(001) Fe surface (Fm-3m), 8.5 Å thick | DFT (PBEsol) (remark: doubtful) | D(E) averaged from about 0.2 eV below to about 0.2 eV above EF: 2.246 states/eV per atom
HfTiS2Se2 (P-3m1) | PBE+D3(BJ) | cell parameter a: 3.540 angstrom | unit cell dimension c: 11.59 angstrom
TiMoSi2, film with its surfaces parallel to the (100) planes, ca. 8 Å thick, in the ordered crystal's own setting, outermost Ti sites occupied by Zr | DFT (PBE) | calculated energy band gap: 0.00 eV
Sn2GeZnO4 (Pm) | rVV10 | directionally averaged hole effective mass (harmonic mean): 0.704 m_0
WMoSi4 (C2/m), (100) surface, 11.8 Å film | DFT (PBEsol) | D(E) averaged from about 0.2 eV below to about 0.2 eV above EF: 0.432 states/eV per atom
VNbS4 (Cmmm) | DFT (PBEsol) | mean atomic volume: 18.2 A^3/atom
HfSn2SSe5 (Cm) | HSE06@PBE | calculated energy band gap: 0.79 eV
Sc3Al (Pm-3m), (111) surface, 5.1 Å film | PET-OMat-S (machine-learned potential) | E_surf: 1.15 J/m²
MgTiAgTl, film with its surfaces parallel to the (110) planes, film thickness ~10 Å | r2SCAN meta-GGA | calculated energy band gap: 0.00 eV
Ge3Si3N8 (R3), S_N center (next to 2 Ge and 1 Si), 1 out of 16 | SevenNet-0 (machine-learned potential) | ΔE_sub: 2.15 eV
orthorhombic BaTiO3, v_Ti× center, 30 atoms per supercell | DFT (PBEsol) | average outward movement of the atoms coordinating the defect site: 0.194 angstrom | largest atomic shift in the host crystal: 0.302 angstrom
AlGa3BAs5 (R3m) | DFT (PBE) (remark: doubtful: the cell and its end members may not have kept one structure) | ΔE_mix vs. R3m Ga4BAs5 and R3m Al4BAs5: 6.385 meV atom⁻¹
Se (P3_121), H_i× center, 27-atom supercell, elemental reference states | DFT (PBE) (remark: doubtful: it includes the strain energy of another functional's geometry) | energy of formation: 1.20 eV
Ga5AlAs6 (P3m1), neutral F interstitial, 36-atom cell, from the pure elements | SevenNet-0 (machine-learned potential) | energy of formation: -2.12 eV
RbKAl2F8 (Cmmm), Ga substituting for Al, 1 in 4 | DFT (PBEsol) | cell parameter a: 7.261 angstrom | unit-cell parameter b: 7.263 angstrom | unit cell dimension c: 6.253 angstrom | mean dopant–neighbour distance over the 6 closest atoms: 1.888 angstrom | relative change in mean atomic volume: 1.947 %
Ga3AlAs4 (Pmm2) | DFT (PBEsol) | cell parameter a: 4.025 angstrom | unit-cell parameter b: 8.055 angstrom | unit cell dimension c: 5.678 angstrom